Relaxed structures from a DFT study of interstitial C near the interface of SiO2 on 4H-SiC(1-100)

They can include metastable forms and reference structures, such as a clean host or a free molecule. Learned potentials proposed many of the starting structures, and made any amorphous part.

A periodic cell (C161H8O138Si224, charge -2), relaxed in HSE06:
531
Lattice="12.3112 10.0772 0 -12.3112 10.0772 0 -0.1149 0.7693 25.09" pbc="T T T"
C -7.708 7.194 0.143
Si -4.684 5.169 0.201
Si 4.512 5.298 0.201
C -4.542 7.076 0.191
C 4.582 7.197 0.249
H -9.277 10.048 0.182
H 3.036 10.024 0.205
Si 4.515 15.361 0.177
C 1.47 17.281 0.218
Si 1.475 5.306 0.341
C 1.478 7.192 0.28
Si -1.638 15.307 0.294
Si 1.447 15.39 0.301
C -1.649 17.207 0.309
Si -1.566 5.156 0.391
C -1.57 7.045 0.396
C 7.702 7.402 0.393
Si -6.151 7.772 1.047
C -6.251 14.65 1.015
Si 3.022 2.802 1.149
Si -9.272 7.773 1.11
Si 3.008 12.88 1.129
C -3.205 14.603 1.063
C -0.06 14.651 1.145
C 6.066 14.662 1.057
Si -0.079 17.867 1.133
Si -0.009 2.678 1.184
C -3.165 4.562 1.165
C -0.012 4.558 1.208
C 3.02 4.689 1.216
Si -3.103 7.763 1.211
Si -0.037 7.769 1.213
Si 3.043 7.773 1.176
Si 6.113 7.778 1.192
Si 9.218 7.922 1.199
C -9.272 9.641 1.202
C -6.152 9.649 1.177
C -0.088 9.647 1.22
C 3.03 9.645 1.236
C -3.127 9.653 1.205
C 6.147 9.678 1.24
Si -6.243 12.767 1.152
Si -3.13 12.782 1.227
Si -0.047 12.759 1.153
Si 6.086 12.771 1.152
C 3.013 14.773 1.181
C -0.076 19.752 1.206
Si -3.128 2.719 1.257
C 9.234 9.79 1.252
Si -10.815 10.287 2.046
Si -7.726 10.285 2.031
C -7.775 12.182 2.031
C 1.504 12.189 2.032
C 4.53 12.202 2.02
C -1.552 2.135 2.103
C 1.528 2.103 2.054
Si -4.657 10.274 2.099
Si -1.598 10.275 2.112
Si 1.484 10.293 2.057
Si 4.578 10.303 2.058
Si 7.663 10.304 2.125
Si 10.75 10.33 2.132
C -4.691 12.166 2.07
C -1.579 12.165 2.083
C 7.623 12.196 2.094
Si 6.108 5.236 2.85
Si -3.171 15.323 2.835
Si -6.211 5.225 2.877
Si -3.139 5.228 2.938
C -6.17 7.123 2.852
Si -0.06 15.302 2.915
Si 3.026 15.344 2.94
C -3.128 17.229 2.938
C -0.05 17.203 2.912
C 3.041 17.231 2.907
Si -0.033 5.219 2.973
Si 3.035 5.266 2.971
C -3.112 7.121 2.965
C -0.037 7.117 2.974
C 6.095 7.13 2.963
C 3.03 7.153 2.966
Si 1.508 2.72 3.831
C -4.679 4.612 3.817
C -1.591 4.615 3.842
C 4.582 4.611 3.809
Si -4.659 7.747 3.815
Si -7.72 7.761 3.774
Si 4.572 7.766 3.841
Si 7.649 7.752 3.827
C -10.817 9.649 3.826
C -7.724 9.649 3.812
C 1.484 9.654 3.841
C 4.574 9.659 3.841
Si -7.749 12.801 3.808
Si -4.669 12.802 3.82
Si -1.587 12.806 3.827
Si 1.493 12.805 3.811
Si 4.554 12.804 3.803
Si 7.641 12.802 3.844
C -4.676 14.69 3.783
C -1.616 14.694 3.784
C 1.487 14.695 3.828
C 4.57 14.694 3.806
Si -1.584 17.828 3.82
Si 1.491 17.838 3.801
Si -1.57 2.732 3.855
C 1.502 4.609 3.866
Si -1.575 7.747 3.852
Si 1.497 7.764 3.851
C -4.653 9.633 3.857
C -1.587 9.634 3.87
C 7.661 9.645 3.876
C 10.738 9.645 3.873
Si -0.034 0.198 4.731
C -0.033 2.096 4.726
Si -9.272 10.271 4.699
Si -6.196 10.277 4.708
Si -3.119 10.275 4.737
Si -0.045 10.281 4.73
Si 3.03 10.28 4.715
Si 6.113 10.278 4.722
Si 9.201 10.275 4.743
C -9.274 12.167 4.712
C -6.205 12.17 4.694
C -3.124 12.171 4.716
C -0.048 12.178 4.711
C 3.024 12.176 4.703
C 6.097 12.174 4.699
C 9.194 12.175 4.727
Si -4.663 5.239 5.592
Si -1.583 5.241 5.611
Si 1.497 5.239 5.631
Si 4.582 5.239 5.585
C -7.723 7.134 5.567
C -4.653 7.13 5.595
C -1.575 7.13 5.626
C 1.497 7.133 5.633
C 4.573 7.134 5.618
C 7.66 7.131 5.606
Si -4.66 15.318 5.567
Si -1.593 15.318 5.567
Si 1.488 15.317 5.6
Si 4.576 15.316 5.578
C -1.574 17.208 5.601
C 1.499 17.211 5.593
Si -0.042 2.717 6.492
Si 3.035 2.715 6.476
C -3.117 4.606 6.49
C -0.052 4.607 6.512
C 3.046 4.605 6.503
Si -6.189 7.756 6.468
Si -3.115 7.756 6.494
Si -0.042 7.755 6.516
Si 3.042 7.752 6.509
Si 6.124 7.754 6.484
C -9.272 9.639 6.48
C -6.189 9.642 6.481
C -3.107 9.644 6.509
C -0.042 9.643 6.507
C 3.031 9.643 6.496
C 6.122 9.643 6.494
C 9.209 9.643 6.513
Si -6.194 12.793 6.455
Si -3.113 12.796 6.484
Si -0.049 12.798 6.478
Si 3.027 12.795 6.469
Si 6.111 12.791 6.46
Si 9.201 12.794 6.495
C -6.196 14.68 6.462
C -3.117 14.684 6.471
C -0.06 14.687 6.483
C 3.037 14.685 6.487
C 6.107 14.68 6.465
Si -3.109 17.83 6.489
Si -0.041 17.828 6.491
Si 3.046 17.828 6.47
C -0.034 19.717 6.504
Si -7.73 10.268 7.35
C -7.729 12.163 7.327
C 4.574 12.164 7.326
C -1.568 2.097 7.401
C 1.49 2.087 7.364
Si -10.81 10.27 7.375
Si -4.649 10.274 7.369
Si -1.569 10.277 7.399
Si 1.494 10.273 7.383
Si 4.578 10.268 7.36
Si 7.665 10.271 7.373
Si 10.747 10.274 7.398
C -4.655 12.166 7.351
C -1.572 12.175 7.394
C 1.482 12.167 7.357
C 7.654 12.166 7.353
C -6.174 7.123 8.238
Si -6.192 15.309 8.228
Si -3.108 15.312 8.25
Si 6.113 15.308 8.229
Si -3.11 5.236 8.264
Si -0.056 5.233 8.289
Si 3.049 5.229 8.287
C -3.107 7.129 8.27
C -0.044 7.126 8.299
C 3.051 7.123 8.292
C 6.139 7.123 8.253
Si -0.06 15.31 8.267
Si 3.044 15.306 8.271
C -3.103 17.205 8.267
C -0.043 17.202 8.28
C 3.054 17.201 8.26
Si 1.482 2.702 9.128
C -4.663 4.6 9.092
Si -7.696 7.737 9.131
Si -4.644 7.754 9.143
Si 7.673 7.752 9.15
C -7.719 9.621 9.116
C -4.635 9.639 9.14
C 4.59 9.62 9.127
C 7.679 9.638 9.145
Si -7.722 12.788 9.076
Si -4.652 12.791 9.115
Si 1.478 12.779 9.123
Si 4.583 12.786 9.075
Si 7.657 12.789 9.117
C -4.658 14.678 9.089
C 1.48 14.67 9.138
Si 1.507 17.824 9.143
Si -1.564 2.717 9.185
C -1.591 4.61 9.214
C 1.484 4.593 9.154
C 4.606 4.599 9.166
Si 1.505 7.747 9.167
Si 4.618 7.736 9.15
Si -1.586 7.754 9.185
C -10.813 9.634 9.153
C -1.557 9.643 9.181
C 1.494 9.634 9.163
C 10.756 9.642 9.177
Si -1.565 12.795 9.18
C -1.589 14.687 9.202
C 4.599 14.675 9.159
Si -1.583 17.829 9.178
C -9.262 12.128 9.908
C 3.044 12.126 9.907
C 6.102 12.15 9.949
Si -9.253 10.231 10.001
Si 3.055 10.229 10.012
Si -6.186 10.268 9.985
Si -3.099 10.279 10.042
Si 6.126 10.267 9.99
Si 9.216 10.277 10.043
C -6.205 12.15 9.951
C -3.12 12.16 10.013
C 9.19 12.16 10.015
C -0.018 2.099 10.107
Si -0.024 10.271 10.094
C -0.02 12.176 10.107
Si -0.023 20.349 10.084
Si -4.666 5.236 10.835
Si -4.662 15.313 10.835
Si 1.481 5.236 10.92
C -7.647 7.114 10.915
C -4.634 7.135 10.924
C 1.514 7.126 10.945
C 4.668 7.115 10.936
C 7.683 7.135 10.932
Si 1.478 15.312 10.903
C 1.516 17.203 10.921
Si 4.65 5.221 10.976
Si -1.597 5.257 11.017
C -1.602 7.151 10.989
Si -1.595 15.334 11.008
Si 4.644 15.296 10.967
C -1.6 17.228 10.984
Si -9.275 12.778 11.605
Si 3.031 12.772 11.605
C 3.036 4.59 11.739
C -6.172 9.678 11.75
Si -6.243 12.752 11.702
Si 6.065 12.752 11.699
C 3.03 14.661 11.727
C -3.194 4.564 11.774
Si 3.112 7.696 11.779
Si -6.138 7.804 11.816
Si -0.036 7.756 11.819
Si 6.182 7.806 11.832
C -9.233 9.568 11.779
C 3.077 9.568 11.794
C -3.089 9.697 11.83
C 6.142 9.68 11.754
C 9.227 9.697 11.832
Si -3.102 12.76 11.784
Si 9.208 12.761 11.784
C -6.1 14.624 11.844
C -3.191 14.639 11.773
C 6.205 14.626 11.843
Si -0.031 17.837 11.8
Si 3.11 17.773 11.757
Si -0.014 2.748 11.92
C -0.047 4.644 11.923
Si -3.138 7.82 11.855
C -0.01 9.621 11.896
Si -0.013 12.824 11.922
C -0.045 14.721 11.913
Si -3.134 17.898 11.865
C -0.012 19.701 11.881
C 1.617 2.05 12.649
Si -7.718 10.28 12.636
Si 4.597 10.28 12.645
C -7.796 12.169 12.579
C -4.707 12.194 12.625
C 4.514 12.17 12.577
C 7.602 12.197 12.621
C -1.577 2.084 12.708
Si -10.731 10.22 12.685
Si 1.583 10.209 12.718
Si -4.662 10.326 12.663
Si 7.653 10.33 12.662
C 1.615 12.12 12.659
C -1.578 12.16 12.709
Si -1.545 10.287 12.79
Si 10.77 10.288 12.792
O -3.618 4.935 13.128
O -3.613 15.016 13.125
O 3.284 6.928 13.233
O 3.286 16.999 13.205
O -0.102 7.081 13.314
O -0.078 17.17 13.296
Si 2.993 5.337 13.445
O -5.923 7.495 13.441
Si 2.992 15.411 13.428
O 6.4 7.509 13.457
O -3.335 7.555 13.479
Si -5.153 14.521 13.506
Si 7.153 14.517 13.503
O -3.329 17.645 13.493
Si 0.079 5.488 13.615
Si 0.086 15.576 13.597
H -1.646 2.475 13.732
H -1.647 12.552 13.732
O 2.126 2.526 13.929
O 2.126 12.612 13.931
O -4.993 12.908 13.86
O 7.31 12.907 13.859
H -7.675 9.826 14.04
H 4.644 9.832 14.05
Si -8.545 12.853 14.117
Si 3.768 12.858 14.114
O 1.566 5.25 14.178
O -10.533 9.718 14.212
O -4.699 9.707 14.173
O 1.792 9.688 14.243
O 7.622 9.727 14.175
O 1.569 15.33 14.169
O 4.001 4.399 14.313
Si -4.646 8.079 14.312
Si 7.675 8.1 14.335
O 4.006 14.483 14.3
O -1.467 9.812 14.356
O 10.859 9.826 14.361
O -0.897 5.025 14.811
O -5.666 5.112 14.84
O -0.904 15.132 14.785
O -5.678 15.19 14.836
O -8.097 12.151 15.471
O 4.214 12.157 15.468
Si 1.828 8.975 15.707
O 2.858 17.805 15.719
Si 1.821 19.06 15.651
O 2.833 7.7 15.837
O -4.618 7.769 15.893
O 7.696 7.821 15.92
O 0.288 8.509 15.948
Si -1.081 9.376 15.876
O 0.299 18.577 15.921
Si -1.073 19.448 15.88
Si -0.925 4.615 16.379
O -1.246 13.14 16.428
Si -0.932 14.726 16.353
Si -6.163 15.225 16.377
Si 6.153 15.209 16.375
O -1.244 3.033 16.477
O -7.177 6.389 16.47
O 5.129 6.396 16.466
O -2.3 8.598 16.562
O -2.277 18.655 16.558
Si -8.271 7.506 16.821
O -9.969 10.063 16.751
O 2.338 10.066 16.797
O 11.551 10.639 16.809
O -0.784 10.661 16.783
Si 4.064 7.515 16.912
Si -8.066 12.891 16.914
Si 4.235 12.891 16.912
O -6.782 13.839 16.939
O 5.524 13.836 16.939
O 3 3.819 17.11
O 0.499 4.868 17.138
O -2.131 5.388 17.095
O -7.629 9 17.076
O 4.691 9.028 17.079
O 3.003 13.921 17.092
O 0.499 14.97 17.108
O -2.127 15.503 17.071
O -4.822 5.201 17.226
Si -3.745 8.271 17.202
Si 8.582 8.321 17.234
O -4.816 15.3 17.203
Si -0.564 12.079 17.443
Si -0.565 1.971 17.496
O 0.989 2.366 17.699
Si -8.661 10.115 17.719
O 0.988 12.466 17.651
Si 3.661 10.117 17.765
Si 1.573 13.968 17.818
Si 1.577 3.868 17.851
O -4.469 9.542 17.929
O 7.955 9.647 17.936
O -8.07 11.613 17.912
O 4.226 11.634 17.922
Si -3.462 5.464 18.008
Si -3.46 15.564 17.991
O 3.294 17.166 18.198
O -3.588 7.074 18.31
O 3.449 7.106 18.342
O -3.584 17.169 18.313
O -1.197 12.188 18.909
O -1.197 2.076 18.963
O -3.354 14.348 19.07
O -3.379 4.333 19.166
O -9.04 9.555 19.191
O 3.315 9.58 19.239
O 1.846 4.26 19.386
O 1.832 14.352 19.36
Si -4.201 10.1 19.456
Si 8.094 10.158 19.524
Si -8.863 7.975 19.551
O -2.63 9.686 19.593
O -4.344 11.741 19.637
Si 3.593 8.023 19.705
O 9.662 9.757 19.729
O 7.974 11.85 19.767
O -7.35 7.731 20.045
O -0.241 18.367 20.075
Si -3.731 13.203 20.197
O 5.034 7.852 20.302
O -0.469 8.161 20.337
Si 8.618 13.28 20.329
O 7.002 9.335 20.354
O 2.253 7.623 20.547
O -5.195 9.248 20.467
Si -0.993 12.219 20.516
Si -0.98 2.091 20.575
O 2.305 17.601 20.561
Si -1.537 9.33 20.73
Si -1.461 19.313 20.703
Si 1.244 4.312 20.887
Si 1.222 14.426 20.857
O 0.23 3.063 21.039
O 0.497 5.748 21.041
O -0.72 10.704 21.028
O -2.403 12.786 21.036
O 0.193 13.187 21.016
O 0.463 15.853 20.992
Si 0.747 17.457 20.998
O -2.344 2.77 21.113
Si 0.765 7.354 21.077
Si -6.135 8.031 21.057
O 11.578 10.665 21.107
O 6.765 6.365 21.248
O -4.653 13.992 21.244
O -5.334 6.64 21.285
Si 6.447 8.022 21.361
O 7.847 14.229 21.451
O -2.101 18.379 21.774
O -2.53 8.918 21.933
O 2.438 14.223 21.945
O 2.45 4.124 21.981
Si -4.617 15.412 22.08
Si -4.461 5.606 22.189
O -3.18 16.14 22.329
O -3.032 6.398 22.384
O 7.795 8.343 22.389
O -6.85 8.34 22.471
O 0.658 18.012 22.509
O 0.677 7.889 22.593
O 5.387 8.17 22.64
Si -3.132 17.735 22.931
Si -2.89 7.872 23.077
O -9.379 9.006 23.131
O 2.933 9.034 23.231
Si 2.735 4.521 23.521
Si 2.732 14.593 23.493
Si -7.838 8.923 23.591
O -5.101 14.898 23.58
Si 1.39 18.894 23.621
O -4.966 5.443 23.735
Si 1.407 8.804 23.686
Si 4.484 8.896 23.68
O -11.55 10.33 23.704
O 0.733 10.301 23.712
O -7.325 10.473 23.734
O 4.057 5.452 23.788
O 5.009 10.456 23.779
O 4.086 15.495 23.761
O 1.437 5.415 23.941
O -4.276 8.229 23.905
O -1.835 10.923 23.916
O -4.674 10.964 23.892
O 7.669 10.964 23.943
O 10.493 11.018 23.908
O 1.452 15.51 23.899
H -1.605 15.669 23.98
O -1.89 18.333 24.028
H -1.629 5.499 24.076
O -1.638 8.11 24.081
C -4.363 17.384 24.5
Si -0.332 1.072 24.578
O 2.857 3.277 24.6
Si -0.351 11.115 24.589
Si -6.149 11.183 24.574
Si 6.185 11.161 24.613
Si -3.252 11.273 24.625
Si 9.085 11.334 24.646
O 2.841 13.354 24.576
O -0.085 2.69 24.796
O -0.121 12.732 24.781
O -6.409 12.769 24.786
O 5.959 12.78 24.783
O -3.224 12.882 24.834
O 9.074 12.961 24.836
Si -4.874 15.735 24.965
